Simulation summary

| compound | case | functional | remark | result |
|---|---|---|---|---|
| bilayer of GaSe-type GaInS2 (S-In-Ga-S from the bottom) on SnS2 sliding from AbC AccA to AbC BaaB stacking | stacking listed bottom to top, anions in uppercase, layers strained to a common in-plane lattice constant | HSE06-D3(BJ) on r2SCAN+rVV10 geometries | not checked against measurements | change in the electrostatic potential rise from the vacuum below to the vacuum above -15.4 mV; 2D ferroelectric polarization (half the magnitude of the out-of-plane dipole change per area on switching) 0.068 pC/m |
| hydrogen interstitial defect in a-In-Ti-O, In/Ti = 5/1 | N = 155 atoms, sample 3 | HISS | a learned potential made the glass; not checked against measurements | level depth EC − ε(+1/-1) with each charge at its own most stable site (charge -1 limited to the hydride form) -0.60 eV; CTL (+1/-1) depth from the CBM, most stable site at each charge -0.24 eV |
| bare, unpassivated (10-10) GaN | surface Ga atom (bonded to 3 N, and to C of the adsorbate; 0.1 Å above the adsorbate-free surface's top heavy atom) beside intact adsorbed AlEt3, coverage = 1.01/nm2 | r2SCAN ΔSCF on r2SCAN+rVV10 geometries | its lab check passed, but had no case like this; its calibration, in a metal, may not carry over; at best metastable, as a reacted form is lower | binding energy Eb of the gallium 2p3/2 level with respect to the vacuum level of the surface without adsorbates (calibrated to one measured line) 1121.73 eV |
| GeSe2 in non-crystalline form | one Ne atom, static, min.-energy site, 1 cell, d(center–nearest atom) = 3.58 Å in pristine glass, min. contact d(Ne···Se) = 3.58 Å | r2SCAN+rVV10 | a learned potential made the glass | q_Bader(Ne) -0.03 e; maximum displacement magnitude among the glass matrix atoms 0.02 Å; strain energy of the glass network 0.00 eV |
| atomistic model 2 of the all-amorphous SiO2-on-InGaZnO4 stack | Ga atom (bonded to 4 O at 1.82 to 1.89 Å; 3.7 Å from the defect's centre; 1.5 Å into the amorphous InGaZnO4 from the interface) at C on O's site with added F (charge +5; 4.4 Å into the amorphous InGaZnO4 from the interface) in a stack | PBEsol ΔSCF on HSE06 geometries | atoms' shifts narrowly missed their lab check; one small model of the interface; includes a wider rearrangement of the stack; an unsure alignment; atoms move off their sites | Ga 2p core-level shift (CLS) referenced to the same atom in the defect-free cell 1.43 eV; Ga 2p ΔBE, initial-state part (with defect minus without, same atom) 1.36 eV; final-state (screening) contribution to the Ga 2p binding energy shift relative to the same atom in the defect-free structure 0.07 eV |
| Si(100)-(2×1), with one F on each dimer atom | C atom (in C4F5; bonded to 2 C and F) of reacted hexafluorobutadiene (split into C4F5 (on Si) and F (on Si)), coverage 0.85 per nm² | PBEsol ΔSCF on r2SCAN+rVV10 geometries | its lab check passed, but had no case like this; other products may be lower | binding energy Eb of the carbon 1s level with respect to the vacuum level of the surface without adsorbates (calibrated to one measured line) 293.09 eV |
| gas-phase reaction CH2CCHCHCHCCH → CHCCHCCHCCH + H2 | - | r2SCAN+rVV10//PBE0-D3(BJ) | not checked against measurements | ΔHr(T = 298 K) 219.5 kJ/mol |
| homogeneous gas-phase protolytic reaction between PtHF5 and H2 producing PtH2F4 and HF | - | PW6B95-D3(BJ) on a saddle from the learned potential OrbMol-v2 | not checked against measurements; DFT didn't confirm this saddle; a species has a lower, rearranged form; strong spin-orbit coupling is left out | electronic energy of the step 1 of 2 transition state on the triplet surface relative to separated reactants 16.0 kJ/mol |
| monoclinic zirconium(IV) oxide | complex of substitutional strontium on the zirconium site and substitutional carbon on the oxygen site, charge -2, at a 4-fold site of O, C1 symmetry, atom: the defect's C, with 1 O, 3 Zr and 1 Sr as neighbours | DFT (r2SCAN) | the structure may be metastable in r2SCAN | highest local vibrational mode (LVM) frequency with only this atom allowed to move 828 cm^-1; middle principal Einstein frequency of the atom with the rest of the lattice held fixed 607 cm^-1; single-atom vibrational frequency in the softest direction with all other atoms frozen 496 cm^-1 |
| vacancy-compensated Sr-doped Pca2₁ Hf0.5Zr0.5O2, Sr on 6.25% of cation sites and vacancies on 3.12% of O sites | (001) film, +2% biaxial strain, Hf15Zr15Sr2O62 SQS cell, single domain, axis 1 = long axis, axis 3 ∥ P (fluorite reference) | DFT (r2SCAN) | not checked against measurements | e33 -1.97 C/m²; e31 -3.06 C/m²; e32 -2.33 C/m²; e15 -0.83 C/m²; e24 0.23 C/m² |
| Ni at the (10-13)[1-210] symmetric tilt grain boundary in hcp Ru | substituting for Ru, 1.5 solute atoms per nm² | PBEsol + Landauer transport | the same calculation in r2SCAN missed its lab check on pure metals' clean boundaries; may not be converged | ΔγGB (specific resistance change from the clean GB) 0.027 fΩ m²; area-normalized resistance 0.347 fΩ m²; mean reflection coefficient for electrons 37.8 %; Landauer conductance divided by cross-sectional area 1.089 ×10¹⁵ S/m² |
| reaction Si2H6* + F* → SiH3SiH2* + HF* on Si-terminated tetragonal MoSi2(112) precovered with 14.5 F per nm² | in-plane cell area 1.24 nm² | harmonic transition-state theory on RPBE//rev-vdW-DF2 | the surface itself rearranges; an adsorbed state may be short-lived; the layer rearranges into a higher form than its reference, and a lower one may exist; the layer has a lower arrangement that the search missed; the barrier may be too high, as the path starts above the reactants' lowest state; may include a further rebuilding of the surface | log10 of the reverse reaction rate per site in s⁻¹ at unit coverages and 300 °C -2.8 |